| Formula | Space group | Method | ρ [g/cm³] | Energy above the convex hull of competing phases [meV per atom] | E$_{coh}$ [eV per atom] | Density of states at the Fermi level [per eV per atom] |
|---|---|---|---|---|---|---|
| copper silver phosphide (Cu$_5$AgP$_2$) | P4/nmm | r²SCAN+rVV10 | 7.48 | 17 | 3.94 | 0.34 |